Simulation summary

harmonic transition-state theory on optB88-vdW//rev-vdW-DF2 run on decomposition of adsorbed Ru(CH₃CH(CH₂)CH₃)Cl(CO)₃ to adsorbed RuCl(CO)₃ and CH₃CH(CH₂)CH₃ species on the Al/Ru-terminated (110) surface of RuAl (remark: the same calculation in rev-vdW-DF2 missed its lab check on barriers; a ligand is bound by another atom than usual; only an estimate, as no saddle converged) finished: log₁₀ of the forward rate constant k_f (s⁻¹) at 200 °C = -5.6, log₁₀ of the forward rate constant k_f (s⁻¹) at 300 °C = -2.3, log₁₀ of the forward rate constant k_f (s⁻¹) at 400 °C = -0.1
r²SCAN ΔSCF run on a-InGaZnO (In:Ga:Zn = 4:1:1), In atom (neighbours O at 2.01, 2.12, 2.12, 2.27 and 2.31 Å; nearest metal Zn at 3.01 Å; 2.61 Å from the defect) at an O vacancy (charge +2; the missing O was bonded to 3 In and 1 Ga; nearest metals Ga at 2.3 Å, In at 2.6 Å, In at 2.6 Å, In at 2.6 Å and Zn at 2.7 Å) (remark: not checked against measurements; a learned potential made the glass; without the cell's charged background, about 0.2 eV higher per unit of positive charge) finished: ΔE_B(In 3d) with respect to the pristine-film In average = 0.62 eV
PBEsol ΔSCF on r²SCAN+rVV10 geometries run on zinc-blende ZnS(110), with one H2S for each top Zn, a third of them split into SH and H, Si atom (in C5H16NSi, which has no bond to the surface; bonded to 3 C and N) of reacted SiMe3(NMe2) (turned into C5H16NSi (with H from the slab, with no bond to the surface)), coverage 0.82 per nm² (remark: its lab check passed, but had no case like this; the surface is metastable, as it has a lower form; other products may be lower) finished: Si 2p3/2 BE (vs. E_vac of the adsorbate-free surface, one-point calibration to experiment) = 107.06 eV
HSE06 ΔSCF on HSE06+D3(BJ) geometries run on Al₂O₃ (amorphous) on MoS₂ (monolayer), O atom (bonded to 2 Al at 1.72 to 1.74 Å with an angle of 119°; 3.1 Å from the defect's centre; 1.6 Å into the amorphous Al2O3 from the interface) at an O dangling bond (backed by two Al) (charge -1; 1.1 Å into the amorphous Al2O3 from the interface) in a stack (remark: atoms' shifts narrowly missed their lab check; one small model of the interface; includes a wider rearrangement of the stack) finished: O 1s core-level shift (CLS) referenced to the same atom in the defect-free cell = -1.01 eV
RPBE ΔSCF on r²SCAN+rVV10 geometries run on clean (110) surface of tungsten, C atom (in CH3; bonded to 3 H, and to 3 W of the surface) of the adsorbed product of the step AlMe2(OiPr) → AlMe(OiPr)* + Me*, θ = 0.88 nm⁻² (remark: not checked against measurements; the product may have lower forms) finished: ΔBE (C 1s, adsorbate-free surface WF added) vs. C bonded to 3 H and Al in the gas-phase DMAI monomer, AlMe2(OiPr) = -0.34 eV
optB88-vdW//rev-vdW-DF2 run on the reaction CoCl2* + SiH3* → CoCl* + SiH3Cl* on Co/Si-terminated CoSi2(110) (remark: this method puts whole depositions too far uphill) finished: energy of reaction with all species adsorbed separately = 0.13 eV
r²SCAN on r²SCAN+rVV10 geometries run on clean C54-TiSi₂(001) slab, surface Si atom (bonded to 4 Ti and Si, and to C of the adsorbate; level with the adsorbate-free surface's top heavy atom) beside intact adsorbed CF, θ = 0.64 nm⁻² (remark: the thin slab distorts; the surface is metastable, as it has a lower form; at best metastable, as a reacted form is lower) finished: net Bader charge of the silicon atom in the ground state = 0.29 e, q_Bader(Si) with the core hole (hole charge included) = -0.33 e
r²SCAN-D4//ωB97X-D3(BJ) run on gas-phase oxidative-addition pathway from Ru(CH₂CHCHCH₂)(CO)₂ + CH₃CH₂I to Ru(CH₂CHCHCH₂)(C₂H₅)I(CO)₂ (remark: the same calculation in ωB97M-V missed its lab check on activation energies; backside and radical paths weren't searched) finished: enthalpy of activation at 298 K (singlet pathway, from separated reactants) = 44.3 kJ mol⁻¹
harmonic transition-state theory on RPBE//rev-vdW-DF2 run on reaction SiH3Cl* → SiH3* + Cl* on Si-terminated IrSi(011) (axes b < a < c) precovered with 4.4 PF3 per nm², lateral cell area: 1.57 nm² (remark: only an estimate, as no saddle converged) finished: log10 of the probability of reaction per impinging gas molecule at 300 °C, provided the layer does not block it = -20.6
HSE06 on r²SCAN geometries run on amorphous In-Zn oxide (In:Zn = 1:3), H atom (of a hydroxyl; nearest O at 1.005 and 1.64 Å; its O has Zn at 2.04 Å (which has 4 O), Zn at 2.07 Å (4 O), In at 2.31 Å (6 O)) at interstitial H (charge +1; as a hydroxyl; nearest metals Zn at 2.2 Å, Zn at 2.5 Å, In at 2.7 Å, In at 2.8 Å and Zn at 2.8 Å) (remark: such values missed their lab check, which had only other elements; a learned potential made the glass) finished: ²H QCC (C_Q) = 0.185 MHz, EFG tensor asymmetry = 0.04
ωB97M-V/C-PCM//B3LYP-D4 with no outer waters run on ligand-exchange equilibrium [Ga(H₂O)₆]³⁺ + C₆H₈N₃O₂⁻ ⇄ [Ga(C₆H₈N₃O₂)(H₂O)₃]²⁺ + 3 H₂O in aqueous medium, ligand, in any protonation state: L-histidinate (remark: the same calculation in ωB97M-V/SMD missed its lab check) finished: log10 of the complex formation constant at 25 °C = 40.9
ωB97X-D3(BJ) run on gas-phase ligand-exchange TS for HfH(CH₃O)₃ + AlH₃ → HfH₂(CH₃O)₂ + AlH₂(CH₃O), singlet PES finished: bond-forming Al···O distance = 2.27 Å, MBO of the forming Al–O bond = 0.26
DD-r²SCAN run on MgO [Fm-3m], Cr on Mg's site, net spin 3 μB at charge +1 and 4 μB at charge 0 finished: offset ΔQ of the potential energy curve minima for charge states +1 and 0 = 1.63 amu^½ Å, maximum atomic displacement between charge states +1 and 0 = 0.22 Å
harmonic transition-state theory on rev-vdW-DF2 run on SiH₄* → SiH₃* + H* on the Si-terminated TaSi₂(101̄2) surface with 7.9 CH₃/nm² preadsorbed, lateral cell area: 1.53 nm² (remark: this method missed its lab check on clean surfaces' barriers; the layer has a lower arrangement that the search missed; the surface itself rearranges; the layer rearranges into a higher form than its reference, and a lower one may exist; any barrier to entering the layer is left out) finished: log10 of the probability of reaction per impinging gas molecule at 300 °C, provided the layer does not block it = 0.0
r²SCAN+rVV10 run on shorted metal-ferroelectric-metal structure of Pca2_1 Hf₀.₅Zr₀.₅O₂(001) with Ta-terminated TaN(111) as top and bottom electrodes, 8 cation planes thick, ordered alloy, rock-salt TaN strained to fit the film, abrupt single-domain model, polarization counted from cubic fluorite, with 1/2 O removed and 1/2 N added for each outermost cation at its top interface, polarized toward the top interface (remark: not checked against measurements; an electrode reconstructed; a band edge is near the Fermi level in r2SCAN+rVV10, so carriers may spill into the film; electrons in the film probably pin an interface's barrier; an electrode reconstructed in the reference capacitor) finished: change in electron barrier height at the top interface relative to the stoichiometric interface = -1.68 eV
PBEsol on HSE06 geometries run on β-trisilicon tetranitride, substitutional Ag impurity at the Si site, charge 0, spin 3/2, about Cs symmetry, nucleus: Si with 4 N at 1.67 to 1.75 Å, 3.61 Å from the atom with the most spin, mean of 2 alike finished: Voronoi spin population of the atom = 0.013 electrons